crystal & case & functional & remark & lower limit of log10 of the uptake rate on Ru(0001) over that on SiO2 (150 °C) & lower limit of log10 of the uptake rate on Ru(0001) over that on SiO2 (250 °C) & lower limit of log10 of the uptake rate on Ru(0001) over that on SiO2 (350 °C) & upper limit of log10 of the uptake rate on Ru(0001) over that on SiO2 (150 °C) & upper limit of log10 of the uptake rate on Ru(0001) over that on SiO2 (250 °C) & upper limit of log10 of the uptake rate on Ru(0001) over that on SiO2 (350 °C) \\
\hline
Ru(0001) (clean) vs. a-SiO₂ (4.1 OH nm⁻²) & initial uptake of RuO4 after the inhibitor thiophene (100 Pa; a full layer wherever it stays), precursor at 10 Pa & transition-state theory on optB88-vdW//r²SCAN+rVV10 (no better than guessing on published processes) & r2SCAN+rVV10 missed its lab check on sticking probabilities; first steps on ideal surfaces, not a film's selectivity; one patch of a glass that a learned potential made; the limits are for a further step that takes 1 s or no time; the slab has a lower form; this approach missed its lab check on selectivity; uptake on Ru(0001) may be too high & 10.1 & 9.0 & 8.2 & 22.2 & 21.1 & 20.3 \\